(10-11) Li2CaAg2As2 surface [R-3m], t_film = 11.2 Å; HSE06; computed bandgap 0.67 eV